DFT results

We ran TASK on r2SCAN geometries on InGaZnO₄ (R3m) containing 1.4×10²¹ cm⁻³ of Zr_Ga defects (11.1% of Ga sites) (non-SOC calculation, crystal with distinct Ga and Zn layers, ordered array of charge-neutral dopants, undoped lattice constants from r2SCAN) (remark: not checked against measurements) and found that its mean height above the valence-band top of the Zr d level resonant with the conduction band is 5.58 eV, its lower edge of the Zr d level in the conduction band relative to the VBM is 5.25 eV, its highest energy of the Zr d manifold in the CB relative to the VB edge is 5.95 eV, its fractional occupancy f of the Zr d resonance in the conduction band is 0.0 % and its degree of localisation on Zr of the Zr d level in the conduction band is 61 %.
We ran TASK on r2SCAN geometries on InGaZnO₄ (R3m) containing 3.1×10²¹ cm⁻³ of Zr_Ga defects (25% of Ga sites) (non-SOC calculation, crystal with distinct Ga and Zn layers, ordered array of charge-neutral dopants, undoped lattice constants from r2SCAN) (remark: not checked against measurements) and found that its mean height above the valence-band top of the Zr d level resonant with the conduction band is 5.71 eV, its lower edge of the Zr d level in the conduction band relative to the VBM is 5.32 eV, its highest energy of the Zr d manifold in the CB relative to the VB edge is 6.29 eV, its fractional occupancy f of the Zr d resonance in the conduction band is 0.0 % and its degree of localisation on Zr of the Zr d level in the conduction band is 65 %.